HSE06 gives the W_Hf-La_Hf complex in monoclinic HfO2 in P21/c (charge 0, spin 1/2, about C1 symmetry, nucleus: W with 7 O at 1.92 to 2.23 Å, part of the defect and with the most spin) (remark: transition-metal guests' couplings missed their lab check; much of the isotropic part may be the PAW potential's error; the PAW potential made test molecules' isotropic parts too large; the orbital term is left out, and may be large; the isotropic part lacks core polarization; in a test radical the isotropic part was over 25% off the all-electron value) a principal ¹⁸³W hyperfine coupling constant (smallest in magnitude) of -110 MHz, a principal ¹⁸³W hyperfine coupling constant (second largest in magnitude) of -185 MHz and a largest-magnitude principal value of the ¹⁸³W hyperfine tensor of -235 MHz.